Simulation summary

DFT (LDA) gives CoMoF₆ (R-3) (remark: not the ground state; doubtful: it relaxed to a cell whose proportions differ from the given one's by over 8%) a density of electronic states g(E) within roughly 0.2 eV on either side of the Fermi level of 0.734 states/eV per atom, a spin polarization ratio near the Fermi energy of -100 % and a highest spin magnetic moment among all atomic sites of 2.476 μ_B. mBEEF gives CsLiAg₂Br₄ (I222) a heat of formation of -1.3 eV per atom.